Relaxed structures from a DFT study of these cases:
- tetrakis(dimethylamido)hafnium adsorbed on a full inhibitor layer of diethyl disulfide (bound by Et2S2 → 2 C2H5S*; 2.7 per nm²) on bare W(110)
- the reaction Hf(NMe2)4 → C8H23HfN4* + H* (by C-H scission; Hf(NMe2)4 = tetrakis(dimethylamido)hafnium) at a full inhibitor layer of diethyl disulfide (bound by Et2S2 → 2 C2H5S*; 2.7 per nm²) on bare W(110)
- the reaction [C2H5S]* + Hf(NMe2)4 → NMe2* + [C2H5S]Hf(NMe2)3 (Hf(NMe2)4 = tetrakis(dimethylamido)hafnium) at a full inhibitor layer of diethyl disulfide (bound by Et2S2 → 2 C2H5S*; 2.7 per nm²) on bare W(110)
- the reaction Hf(NMe2)4 → Hf(NMe2)3* + NMe2* (Hf(NMe2)4 = tetrakis(dimethylamido)hafnium) at a full inhibitor layer of diethyl disulfide (bound by Et2S2 → 2 C2H5S*; 2.7 per nm²) on bare W(110)
- tetrakis(dimethylamido)hafnium adsorbed on a full inhibitor layer of diethyl disulfide (bound by Et2S2 → 2 C2H5S*; 2.7 per nm²), less one molecule per cell, on bare W(110)
- the reaction Hf(NMe2)4 → Hf(NMe2)3* + NMe2* (Hf(NMe2)4 = tetrakis(dimethylamido)hafnium) at a full inhibitor layer of diethyl disulfide (bound by Et2S2 → 2 C2H5S*; 2.7 per nm²), less one molecule per cell, on bare W(110)
- the reaction Hf(NMe2)4 → C8H23HfN4* + H* (by C-H scission; Hf(NMe2)4 = tetrakis(dimethylamido)hafnium) at a full inhibitor layer of diethyl disulfide (bound by Et2S2 → 2 C2H5S*; 2.7 per nm²), less one molecule per cell, on bare W(110)
- the reaction [C2H5S]* + Hf(NMe2)4 → NMe2* + [C2H5S]Hf(NMe2)3 (Hf(NMe2)4 = tetrakis(dimethylamido)hafnium) at a full inhibitor layer of diethyl disulfide (bound by Et2S2 → 2 C2H5S*; 2.7 per nm²), less one molecule per cell, on bare W(110)

They can include metastable forms and reference structures, such as a clean host or a free molecule. Learned potentials proposed many of the starting structures, and made any amorphous part.

A slab (C24H64HfN4S8W84), relaxed in r2SCAN+rVV10 with the first 42 atoms held:
185
Lattice="12.9382 0 0 -5.9863 11.47 0 0 0 32.5" pbc="T T F"
W 3.862 0.273 6
W 11.586 0.819 6
W 6.373 1.365 6
W 1.159 1.912 6
W 8.883 2.458 6
W 3.669 3.004 6
W -1.545 3.55 6
W 6.179 4.096 6
W 0.965 4.643 6
W 8.69 5.189 6
W 3.476 5.735 6
W -1.738 6.281 6
W 5.986 6.827 6
W 0.772 7.374 6
W 8.497 7.92 6
W 3.283 8.466 6
W -1.931 9.012 6
W 5.793 9.558 6
W 0.579 10.104 6
W -4.635 10.651 6
W 3.09 11.197 6
W 0 0 8.235
W 7.724 0.546 8.235
W 2.51 1.092 8.235
W 10.235 1.639 8.235
W 5.021 2.185 8.235
W -0.193 2.731 8.235
W 7.531 3.277 8.235
W 2.317 3.823 8.235
W 10.042 4.37 8.235
W 4.828 4.916 8.235
W -0.386 5.462 8.235
W 7.338 6.008 8.235
W 2.124 6.554 8.235
W -3.09 7.101 8.235
W 4.635 7.647 8.235
W -0.579 8.193 8.235
W 7.145 8.739 8.235
W 1.931 9.285 8.235
W -3.283 9.832 8.235
W 4.441 10.378 8.235
W -0.772 10.924 8.235
W 1.15 1.934 10.429
W 8.704 5.187 10.443
W 3.272 8.465 10.418
W 3.861 0.284 10.464
W 11.583 0.813 10.465
W 6.361 1.359 10.506
W 8.888 2.46 10.466
W 3.676 3.003 10.455
W -1.541 3.553 10.465
W 6.18 4.09 10.489
W 0.968 4.644 10.468
W 3.483 5.726 10.474
W -1.753 6.293 10.469
W 6 6.834 10.453
W 0.767 7.373 10.469
W 8.48 7.917 10.477
W -1.929 9.019 10.517
W 5.789 9.548 10.493
W 0.574 10.096 10.465
W -4.638 10.629 10.482
W 3.082 11.196 10.468
W 0.022 0.028 12.597
W 2.503 1.13 12.604
W 10.221 1.616 12.647
W -0.196 2.675 12.645
W 4.821 4.941 12.649
W -0.351 5.428 12.612
W 7.38 5.99 12.617
W 4.568 7.637 12.588
W 1.918 9.241 12.617
W 7.775 0.572 12.653
W 5.059 2.246 12.729
W 7.528 3.278 12.699
W 2.35 3.823 12.668
W 10.075 4.35 12.662
W 2.13 6.585 12.671
W -3.06 7.057 12.727
W -0.608 8.168 12.718
W -3.348 9.773 12.665
W 4.454 10.372 12.681
W 7.124 8.712 12.793
W -0.791 10.92 12.756
S 1.238 5.114 14.418
S 5.981 6.88 14.356
S 0.988 10.553 14.386
S -2.568 11.364 14.382
S 10.974 3.033 14.499
S 6.102 10.276 14.491
S 6.413 2.458 14.78
S -1.69 7.245 14.774
H 5.069 4.276 15.601
H 12.424 0.797 15.794
H 9.202 2.048 15.802
H 3.182 2.504 15.775
H -3.084 8.946 15.779
H 6.795 4.574 15.854
H 9.038 4.559 15.95
H 3.159 6.747 15.928
H -1.371 9.371 15.879
C 6.003 3.832 15.954
C -2.092 8.566 16.023
H 1.715 1.597 16.104
C 10.047 2.675 16.097
C 6.417 11.215 16.083
C 3.526 0.415 16.178
C 1.358 5.606 16.207
C 6.029 7.21 16.203
H 7.811 8.403 16.156
H 2.813 9.169 16.179
C 1.236 10.635 16.228
H 0.643 6.426 16.293
H 5.342 8.048 16.326
H 7.85 0.044 16.386
H 4.593 0.534 16.371
C 2.764 1.703 16.389
H 8.114 6.69 16.415
H -5.523 10.912 16.41
H 3.424 5.111 16.54
H 1.212 8.498 16.468
C 2.765 5.98 16.599
H 4.35 11.068 16.634
H 10.722 2.118 16.748
C 9.613 3.994 16.689
H 5.603 6.324 16.676
C 7.434 7.511 16.659
C 1.865 9.343 16.694
H 0.258 10.813 16.675
H 0.98 4.749 16.765
H -2.854 11.052 16.762
H 10.476 4.601 16.973
C 5.331 10.907 17.088
H 2.814 1.993 17.443
H -0.191 3.064 17.369
C 5.899 3.316 17.375
C -2.016 7.991 17.422
H 5.38 9.873 17.433
H 5.144 2.533 17.463
H -2.67 7.122 17.522
H 8.995 3.834 17.578
H 2.792 6.361 17.625
H 6.853 2.901 17.709
H -1 7.671 17.664
H 7.461 7.673 17.742
H 2.044 9.37 17.773
H 11.388 0.09 17.963
H 5.624 4.123 18.062
H -2.321 8.733 18.168
C -0.075 2.782 18.429
H -0.828 5.407 18.385
H -0.236 1.704 18.501
H 3.042 11.368 18.58
H 0.972 2.985 18.702
H 8.353 1.514 18.806
H 7.63 5.35 18.958
H 9.323 5.805 19.168
C 8.76 0.647 19.336
N -0.987 3.489 19.29
C -0.697 4.908 19.356
H 0.334 5.1 19.694
C 8.446 5.422 19.693
H 7.95 0.216 19.948
N 9.907 1.023 20.137
H -1.366 5.413 20.068
H 4.81 10.574 20.124
H 6.727 3.443 20.31
N 8.731 4.144 20.3
H 8.144 6.171 20.442
Hf 10.393 2.975 20.479
C 4.482 11.352 20.829
C 7.575 3.605 20.993
H 11.334 0.179 21.427
H 7.809 2.633 21.448
H 3.752 10.886 21.509
H 0.118 2.53 21.836
H 7.23 4.269 21.799
N 11.108 3.09 22.385
C -0.457 2.789 22.729
H 0.04 3.646 23.208
H 9.31 3.705 23.282
H -0.388 1.943 23.431
C 10.342 3.469 23.552
H -2.173 4.358 24.044
H 10.317 2.665 24.303

A slab (C24H64HfN4S8W84), relaxed in r2SCAN+rVV10 with the first 42 atoms held:
185
Lattice="12.9382 0 0 -5.9863 11.47 0 0 0 32.5" pbc="T T F"
W 3.862 0.273 6
W 11.586 0.819 6
W 6.373 1.365 6
W 1.159 1.912 6
W 8.883 2.458 6
W 3.669 3.004 6
W -1.545 3.55 6
W 6.179 4.096 6
W 0.965 4.643 6
W 8.69 5.189 6
W 3.476 5.735 6
W -1.738 6.281 6
W 5.986 6.827 6
W 0.772 7.374 6
W 8.497 7.92 6
W 3.283 8.466 6
W -1.931 9.012 6
W 5.793 9.558 6
W 0.579 10.104 6
W -4.635 10.651 6
W 3.09 11.197 6
W 0 0 8.235
W 7.724 0.546 8.235
W 2.51 1.092 8.235
W 10.235 1.639 8.235
W 5.021 2.185 8.235
W -0.193 2.731 8.235
W 7.531 3.277 8.235
W 2.317 3.823 8.235
W 10.042 4.37 8.235
W 4.828 4.916 8.235
W -0.386 5.462 8.235
W 7.338 6.008 8.235
W 2.124 6.554 8.235
W -3.09 7.101 8.235
W 4.635 7.647 8.235
W -0.579 8.193 8.235
W 7.145 8.739 8.235
W 1.931 9.285 8.235
W -3.283 9.832 8.235
W 4.441 10.378 8.235
W -0.772 10.924 8.235
W 1.158 1.93 10.416
W 8.703 5.189 10.437
W 3.273 8.469 10.41
W 3.863 0.283 10.463
W 11.584 0.815 10.466
W 6.361 1.359 10.51
W 8.887 2.459 10.469
W 3.676 3.003 10.454
W -1.539 3.554 10.461
W 6.179 4.088 10.491
W 0.964 4.642 10.478
W 3.482 5.726 10.474
W -1.74 6.289 10.486
W 5.999 6.833 10.452
W 0.768 7.372 10.47
W 8.483 7.916 10.474
W -1.929 9.018 10.519
W 5.788 9.549 10.494
W 0.574 10.097 10.466
W -4.639 10.628 10.484
W 3.083 11.2 10.475
W 0.011 0.019 12.595
W 2.503 1.139 12.596
W -0.191 2.676 12.629
W 10.063 4.358 12.64
W -0.345 5.438 12.649
W 7.381 5.998 12.611
W 2.124 6.579 12.649
W 4.561 7.647 12.582
W 1.92 9.238 12.605
W 7.781 0.575 12.667
W 10.225 1.622 12.653
W 5.056 2.25 12.737
W 7.529 3.275 12.704
W 2.345 3.818 12.677
W 4.825 4.942 12.653
W -3.062 7.064 12.732
W -0.617 8.17 12.726
W -3.35 9.778 12.665
W 4.454 10.378 12.685
W 7.126 8.71 12.789
W -0.792 10.923 12.754
S 5.913 6.795 14.341
S 11.092 3.097 14.425
S 0.981 10.534 14.376
S -2.555 11.38 14.379
S 1.4 5.102 14.506
S 6.139 10.223 14.514
S 6.404 2.455 14.786
S -1.718 7.265 14.784
H 3.264 6.026 15.693
H -3.176 8.95 15.705
H 12.405 0.752 15.819
H 3.443 2.527 15.767
H 4.975 4.15 15.752
H 6.682 4.609 15.8
H 1.469 7.763 15.814
H -1.478 9.379 15.925
H -5.087 11.181 15.868
C 5.982 3.8 15.994
H 8.847 4.146 15.959
C 2.255 5.784 16.031
C -2.202 8.57 16.017
C 6.767 11.201 15.984
H 1.894 1.779 16.103
H 9.841 1.865 16.081
H 3.041 9.454 16.057
H 3.304 11.19 16.1
C 3.575 0.417 16.183
C 10.464 2.757 16.162
C 5.949 7.108 16.187
H 7.905 7.991 16.174
C 1.231 10.625 16.208
H 5.404 8.047 16.3
H 4.645 0.411 16.396
C 2.948 1.777 16.387
H 6.885 0.155 16.497
H 7.919 6.259 16.47
C 2.693 10.385 16.511
C 9.69 3.966 16.63
H 10.319 4.859 16.614
H 5.377 6.299 16.644
C 1.518 6.983 16.576
H 0.58 9.866 16.646
H 2.294 4.948 16.735
C 7.373 7.182 16.678
H 11.34 2.551 16.78
H 0.495 6.717 16.845
H -2.903 11.098 16.755
H -0.051 4.161 17.319
C 6.313 10.624 17.309
H 3.03 2.068 17.439
C 6.097 3.295 17.418
C -2.225 8.002 17.422
H 5.226 10.539 17.354
H -2.86 7.115 17.484
H 2.023 7.381 17.462
H 6.742 9.637 17.479
H 5.423 2.455 17.601
H 7.116 2.963 17.63
H 9.315 3.81 17.648
H 2.846 10.331 17.592
H 7.396 7.357 17.758
H -1.224 7.718 17.753
H 5.848 4.087 18.132
H -2.613 8.743 18.129
H 6.631 11.274 18.129
H 8.427 1.228 18.347
H 0.508 1.942 18.322
H -0.922 5.33 18.319
H 10.192 1.147 18.45
C -0.186 4.523 18.352
H 0.778 4.953 18.669
C 9.277 1.165 19.045
N -0.619 3.471 19.247
C 0.353 2.403 19.31
H 8.761 6.858 19.549
H 9.191 0.196 19.566
H 1.337 2.761 19.655
H 0.029 1.615 19.998
N 9.3 2.265 19.973
H 8.014 5.317 19.995
H -1.788 7.246 20.135
H 7.202 2.446 20.241
C 8.723 6.081 20.325
Hf 10.729 3.6 20.519
N 10.024 5.497 20.547
C 8.123 2.291 20.822
C -1.916 6.482 20.915
H -0.936 6.006 21.058
H 8.321 6.55 21.236
H 8.007 1.356 21.391
H 8.188 3.108 21.553
H 11.233 0.998 21.856
H -2.167 6.999 21.853
N 11.312 3.029 22.394
C 11.494 1.629 22.712
H -0.403 1.401 22.991
H -1.5 4.924 23.289
C -1.336 3.872 23.532
H 10.857 1.316 23.554
H -0.293 3.765 23.869
H 10.96 3.628 24.392

A slab (C24H64HfN4S8W84), relaxed in r2SCAN+rVV10 with the first 42 atoms held:
185
Lattice="12.9382 0 0 -5.9863 11.47 0 0 0 32.5" pbc="T T F"
W 3.862 0.273 6
W 11.586 0.819 6
W 6.373 1.365 6
W 1.159 1.912 6
W 8.883 2.458 6
W 3.669 3.004 6
W -1.545 3.55 6
W 6.179 4.096 6
W 0.965 4.643 6
W 8.69 5.189 6
W 3.476 5.735 6
W -1.738 6.281 6
W 5.986 6.827 6
W 0.772 7.374 6
W 8.497 7.92 6
W 3.283 8.466 6
W -1.931 9.012 6
W 5.793 9.558 6
W 0.579 10.104 6
W -4.635 10.651 6
W 3.09 11.197 6
W 0 0 8.235
W 7.724 0.546 8.235
W 2.51 1.092 8.235
W 10.235 1.639 8.235
W 5.021 2.185 8.235
W -0.193 2.731 8.235
W 7.531 3.277 8.235
W 2.317 3.823 8.235
W 10.042 4.37 8.235
W 4.828 4.916 8.235
W -0.386 5.462 8.235
W 7.338 6.008 8.235
W 2.124 6.554 8.235
W -3.09 7.101 8.235
W 4.635 7.647 8.235
W -0.579 8.193 8.235
W 7.145 8.739 8.235
W 1.931 9.285 8.235
W -3.283 9.832 8.235
W 4.441 10.378 8.235
W -0.772 10.924 8.235
W 3.66 2.985 10.442
W 3.28 8.464 10.441
W 3.86 0.275 10.482
W 11.586 0.803 10.467
W 6.372 1.37 10.497
W 1.146 1.922 10.462
W 8.884 2.457 10.482
W -1.53 3.562 10.483
W 6.169 4.09 10.471
W 0.967 4.647 10.467
W 8.688 5.168 10.471
W 3.475 5.737 10.47
W -1.748 6.282 10.465
W 5.992 6.828 10.453
W 0.763 7.361 10.5
W 8.482 7.914 10.457
W -1.92 9.025 10.485
W 5.785 9.559 10.483
W 0.586 10.108 10.454
W -4.633 10.654 10.474
W 3.082 11.194 10.469
W 7.717 0.519 12.624
W 10.197 1.634 12.639
W -0.214 2.709 12.612
W 2.343 3.807 12.63
W 10.075 4.4 12.645
W 4.819 4.914 12.566
W 7.348 6.005 12.65
W -0.572 8.193 12.618
W -3.334 9.773 12.631
W 2.5 1.132 12.702
W 5.011 2.203 12.676
W 2.192 6.615 12.668
W -3.097 7.087 12.665
W 4.639 7.637 12.657
W 7.178 8.757 12.656
W 1.926 9.249 12.669
W 4.443 10.38 12.681
W -0.78 10.92 12.745
W 6.928 11.461 12.701
W 7.481 3.294 12.832
W -0.371 5.429 12.802
H 0.797 1.349 13.749
S 9.321 3.038 14.433
S 1.451 5.131 14.426
S 6.266 7.271 14.405
S -2.557 11.163 14.415
S -1.562 6.783 14.541
S 1.059 10.57 14.523
S 5.785 10.655 14.733
S 5.982 2.645 14.82
H 5.41 4.947 15.3
H 4.039 3.837 15.511
H -1.06 8.975 15.499
H 8.753 0.316 15.702
H 10.588 1.054 15.696
C 5.098 3.99 15.733
H 0.281 7.85 15.716
H -0.608 1.281 15.789
C -0.799 7.965 15.811
C 11.524 0.563 15.952
H 7.95 5.037 16.024
H 2.435 7.464 15.974
C 1.839 11.33 16.048
H 9.64 5.513 16.118
H 3.664 6.23 16.148
H 8.568 7.575 16.127
H 7.851 9.187 16.137
C 1.647 5.469 16.244
C 6.419 7.605 16.234
C -2.82 10.923 16.236
C 9.322 3.394 16.255
H 7.13 0.641 16.359
H -2.987 9.856 16.376
H -3.751 11.458 16.433
C 8.901 4.819 16.516
C 2.681 6.54 16.501
H 5.598 8.288 16.457
H 10.342 3.187 16.586
H 0.651 5.755 16.58
C 7.771 8.185 16.56
H 8.64 2.659 16.691
H 1.9 4.51 16.696
H 6.238 6.641 16.716
H 2.814 9.543 16.749
H 4.587 0.993 16.752
H -0.779 10.823 16.917
C 2.073 10.266 17.095
C -1.662 11.448 17.051
C 5.362 3.939 17.224
C -1.32 7.632 17.194
H 0.876 1.697 17.265
H 2.618 2.271 17.268
H -2.402 7.761 17.254
H 1.154 9.721 17.328
C 11.519 0 17.358
H 6.423 4.053 17.453
H -1.096 6.601 17.478
H 4.768 10.701 17.471
H 8.793 4.993 17.591
H 2.739 6.74 17.576
H 7.915 8.238 17.643
H 6.497 11.022 17.607
H 5.017 3.001 17.664
H 4.816 4.742 17.728
C 1.676 2.186 17.822
H -0.371 4.031 17.75
H -0.863 8.293 17.936
H 2.439 10.72 18.02
H 11.32 0.788 18.091
H -1.937 11.459 18.11
H -4.5 10.654 18.499
N 1.351 3.246 18.671
C -0.048 3.605 18.713
H -0.704 2.741 18.911
H -3.208 9.612 19.12
C -4.022 10.299 19.412
H -0.23 4.342 19.498
H 6.206 2.333 19.746
H 5.251 4.544 20.018
H -4.757 9.697 19.973
Hf 2.332 1.982 20.084
H 5.263 0.911 20.219
N -3.539 11.414 20.18
N 4.221 2.729 20.356
C 5.444 1.963 20.451
H 3.553 4.719 20.468
C 4.454 4.126 20.653
H -1.988 10.374 21.198
C -2.885 10.98 21.401
H 5.889 2.015 21.458
H 1.465 4.456 21.484
N 1.075 2.397 21.662
H 4.758 4.287 21.699
H 3.423 0.373 22
H -3.552 10.378 22.036
H 0.433 0.454 22.1
C 0.919 3.756 22.126
H -0.138 4.068 22.12
C 0.319 1.473 22.473
H -0.756 1.717 22.465
H 1.289 3.892 23.154
H 0.639 1.49 23.527

A slab (C16H40S8W84), relaxed in r2SCAN+rVV10 with the first 42 atoms held:
148
Lattice="12.9382 0 0 -5.9863 11.47 0 0 0 25" pbc="T T F"
W 3.862 0.273 6
W 11.586 0.819 6
W 6.373 1.365 6
W 1.159 1.912 6
W 8.883 2.458 6
W 3.669 3.004 6
W -1.545 3.55 6
W 6.179 4.096 6
W 0.965 4.643 6
W 8.69 5.189 6
W 3.476 5.735 6
W -1.738 6.281 6
W 5.986 6.827 6
W 0.772 7.374 6
W 8.497 7.92 6
W 3.283 8.466 6
W -1.931 9.012 6
W 5.793 9.558 6
W 0.579 10.104 6
W -4.635 10.651 6
W 3.09 11.197 6
W 0 0 8.235
W 7.724 0.546 8.235
W 2.51 1.092 8.235
W 10.235 1.639 8.235
W 5.021 2.185 8.235
W -0.193 2.731 8.235
W 7.531 3.277 8.235
W 2.317 3.823 8.235
W 10.042 4.37 8.235
W 4.828 4.916 8.235
W -0.386 5.462 8.235
W 7.338 6.008 8.235
W 2.124 6.554 8.235
W -3.09 7.101 8.235
W 4.635 7.647 8.235
W -0.579 8.193 8.235
W 7.145 8.739 8.235
W 1.931 9.285 8.235
W -3.283 9.832 8.235
W 4.441 10.378 8.235
W -0.772 10.924 8.235
W 3.659 2.983 10.44
W 3.282 8.464 10.443
W 3.86 0.273 10.472
W 11.586 0.804 10.464
W 6.373 1.367 10.502
W 1.144 1.92 10.455
W 8.883 2.456 10.48
W -1.533 3.562 10.483
W 6.167 4.088 10.471
W 0.966 4.647 10.468
W 8.684 5.168 10.472
W 3.475 5.736 10.471
W -1.749 6.284 10.464
W 5.99 6.827 10.455
W 0.763 7.361 10.5
W 8.483 7.916 10.458
W -1.918 9.025 10.484
W 5.786 9.56 10.486
W 0.587 10.105 10.457
W -4.63 10.654 10.468
W 3.083 11.194 10.475
W 7.722 0.511 12.629
W 10.204 1.639 12.637
W -0.211 2.689 12.597
W 2.323 3.79 12.635
W 10.068 4.405 12.647
W 4.812 4.908 12.564
W -0.575 8.191 12.62
W -3.328 9.781 12.631
W 12.929 0.005 12.695
W 2.481 1.122 12.668
W 5.006 2.2 12.678
W 7.34 6.002 12.654
W 2.191 6.612 12.669
W -3.098 7.092 12.661
W 4.641 7.641 12.664
W 7.183 8.755 12.651
W 1.934 9.246 12.67
W 4.455 10.38 12.692
W 7.475 3.285 12.83
W -0.385 5.429 12.797
W -0.78 10.921 12.75
S 9.323 3.038 14.433
S 1.436 5.122 14.415
S 6.271 7.289 14.411
S -2.594 11.21 14.409
S -1.563 6.788 14.543
S 1.01 10.533 14.519
S 6 2.621 14.823
S 5.795 10.744 14.751
H 5.472 4.929 15.341
H 11.826 1.585 15.463
H -1.021 8.981 15.487
H 8.428 0.669 15.635
H 4.097 3.837 15.587
H 0.298 7.831 15.709
C 5.165 3.972 15.776
C -0.78 7.966 15.803
C 11.454 0.671 15.931
H 10.373 0.751 16.034
H 7.973 5.085 15.977
H 7.939 9.154 16.008
C 1.794 11.351 16.018
H 9.67 5.527 16.086
H 2.379 7.375 16.075
C 9.308 3.418 16.249
H 3.612 6.143 16.226
H 8.584 7.53 16.19
C 6.437 7.658 16.234
H 3.313 9.835 16.198
H -4.043 10.968 16.246
C -2.958 11.062 16.218
C 1.597 5.369 16.255
H 5.636 8.37 16.44
C 8.912 4.854 16.486
C 7.806 8.211 16.536
H 6.951 0.338 16.56
H 3.084 1.715 16.552
H 10.318 3.193 16.597
H 1.865 4.386 16.648
H 0.593 5.623 16.597
C 2.621 6.435 16.576
H -2.509 10.13 16.564
H 8.604 2.704 16.687
H 6.232 6.712 16.741
C 2.543 10.308 16.815
H 4.61 0.896 16.888
C 3.526 0.806 16.968
H 0.266 0.388 17.174
C -1.306 7.656 17.189
H 1.867 9.528 17.175
C 12.117 0.396 17.267
C 5.486 3.902 17.258
H -2.383 7.822 17.251
H 6.555 4.016 17.441
H -1.117 6.619 17.474
H 8.795 5.049 17.557
H 7.93 8.378 17.611
H 5.172 2.948 17.683
H 2.664 6.607 17.656
H 3.027 10.767 17.682
H 5.82 10.9 17.673
H 4.964 4.696 17.8
H -0.821 8.303 17.928
H 3.255 0.738 18.026
H 11.85 1.169 17.993

A slab (C24H64HfN4S8W84, net moment 0.9 μB), relaxed in r2SCAN+rVV10 with the first 42 atoms held:
185
Lattice="12.9382 0 0 -5.9863 11.47 0 0 0 32.5" pbc="T T F"
W 3.862 0.273 6
W 11.586 0.819 6
W 6.373 1.365 6
W 1.159 1.912 6
W 8.883 2.458 6
W 3.669 3.004 6
W -1.545 3.55 6
W 6.179 4.096 6
W 0.965 4.643 6
W 8.69 5.189 6
W 3.476 5.735 6
W -1.738 6.281 6
W 5.986 6.827 6
W 0.772 7.374 6
W 8.497 7.92 6
W 3.283 8.466 6
W -1.931 9.012 6
W 5.793 9.558 6
W 0.579 10.104 6
W -4.635 10.651 6
W 3.09 11.197 6
W 0 0 8.235
W 7.724 0.546 8.235
W 2.51 1.092 8.235
W 10.235 1.639 8.235
W 5.021 2.185 8.235
W -0.193 2.731 8.235
W 7.531 3.277 8.235
W 2.317 3.823 8.235
W 10.042 4.37 8.235
W 4.828 4.916 8.235
W -0.386 5.462 8.235
W 7.338 6.008 8.235
W 2.124 6.554 8.235
W -3.09 7.101 8.235
W 4.635 7.647 8.235
W -0.579 8.193 8.235
W 7.145 8.739 8.235
W 1.931 9.285 8.235
W -3.283 9.832 8.235
W 4.441 10.378 8.235
W -0.772 10.924 8.235
W 3.659 2.985 10.442
W 3.28 8.464 10.442
W 3.861 0.275 10.481
W 11.586 0.803 10.468
W 6.373 1.371 10.496
W 1.147 1.921 10.462
W 8.884 2.457 10.481
W -1.531 3.562 10.483
W 6.169 4.089 10.47
W 0.966 4.647 10.468
W 8.687 5.168 10.472
W 3.476 5.737 10.469
W -1.748 6.282 10.464
W 5.992 6.828 10.453
W 0.763 7.362 10.5
W 8.482 7.914 10.456
W -1.92 9.025 10.485
W 5.785 9.558 10.483
W 0.586 10.107 10.454
W -4.633 10.654 10.473
W 3.083 11.194 10.469
W 7.714 0.518 12.624
W 10.197 1.633 12.638
W -0.214 2.709 12.61
W 2.343 3.808 12.631
W 10.076 4.4 12.645
W 4.819 4.913 12.562
W -0.571 8.194 12.617
W -3.334 9.774 12.632
W 2.501 1.131 12.703
W 5.012 2.203 12.675
W 7.347 6.005 12.652
W 2.194 6.615 12.668
W -3.097 7.088 12.666
W 4.64 7.637 12.66
W 7.18 8.757 12.655
W 1.926 9.25 12.671
W 4.442 10.381 12.682
W -0.78 10.92 12.74
W 6.928 11.46 12.702
W 7.482 3.294 12.834
W -0.369 5.428 12.8
H 0.799 1.35 13.748
S 9.323 3.039 14.435
S 1.454 5.137 14.426
S 6.271 7.278 14.407
S -2.553 11.161 14.417
S -1.564 6.779 14.543
S 1.058 10.565 14.53
S 5.781 10.666 14.739
S 5.98 2.645 14.822
H 5.374 4.946 15.291
H 4.027 3.813 15.523
H -1.06 8.984 15.484
H 8.756 0.358 15.658
H 10.581 1.052 15.743
H -0.62 1.318 15.747
C 5.086 3.986 15.732
H 0.282 7.862 15.706
C -0.798 7.975 15.801
C 11.538 0.582 15.955
H 7.953 5.051 15.999
H 2.427 7.483 15.952
C 1.865 11.349 16.029
H 9.641 5.53 16.107
H 8.574 7.592 16.126
H 7.853 9.2 16.125
C 1.655 5.486 16.243
H 3.666 6.263 16.152
C 6.425 7.616 16.237
C -2.817 10.915 16.237
C 9.324 3.412 16.256
H 7.146 0.644 16.361
H -2.98 9.847 16.379
H -3.753 11.442 16.434
C 8.898 4.838 16.504
C 2.678 6.57 16.495
H 5.603 8.299 16.461
H 10.344 3.21 16.588
H 0.657 5.761 16.586
C 7.777 8.201 16.557
H 4.591 0.989 16.748
H 8.643 2.679 16.698
H 1.929 4.531 16.691
H 6.248 6.653 16.722
H 2.904 9.588 16.703
H -0.772 10.823 16.906
C 2.153 10.291 17.07
C -1.657 11.443 17.051
H 0.922 1.833 17.245
C 5.367 3.955 17.223
C -1.315 7.652 17.188
H -2.398 7.778 17.249
H 1.255 9.721 17.322
C 11.613 0.031 17.365
H 6.423 4.123 17.439
H 2.719 2.189 17.518
H -1.09 6.623 17.477
H 4.871 10.73 17.524
H 8.779 5.022 17.577
H 2.728 6.791 17.567
H 7.925 8.264 17.64
H 6.602 11.052 17.56
H 5.081 2.998 17.665
H 4.785 4.729 17.731
C 1.696 2.232 17.897
H -0.297 4.07 17.916
H -0.856 8.318 17.927
H 2.53 10.752 17.988
H 11.451 0.821 18.104
H -1.916 11.447 18.114
H -4.472 10.691 18.546
N 1.406 3.218 18.808
C 0.018 3.636 18.874
H -0.664 2.802 19.094
H -3.195 9.63 19.159
C -4.01 10.31 19.456
H 6.235 2.219 19.736
H -0.108 4.386 19.656
H 5.349 4.45 20.012
H -4.757 9.701 19.99
Hf 2.387 1.961 20.233
H 5.283 0.826 20.268
N -3.53 11.4 20.264
N 4.289 2.67 20.421
C 5.498 1.875 20.478
H 3.677 4.681 20.52
C 4.568 4.067 20.684
H -1.984 10.324 21.247
H 5.982 1.932 21.465
C -2.874 10.931 21.472
H 4.912 4.235 21.716
H 1.719 4.455 21.698
N 1.231 2.414 21.856
H 3.444 0.305 22.092
H -3.545 10.32 22.094
H 0.504 0.497 22.286
C 1.148 3.775 22.339
H 0.108 4.137 22.352
C 0.444 1.516 22.671
H -0.617 1.809 22.684
H 1.542 3.877 23.361
H 0.786 1.506 23.718
